At the GGA-PBEsol level, monoclinic Ge1 Mg3 O8 Zn3 (C2/m) shows a calculated electronic band gap of 2.02 eV.

At the HSE level, orthorhombic ordered Sn0.25Si0.75 (Pmn2_1) shows a calculated electronic band gap of 0.70 eV.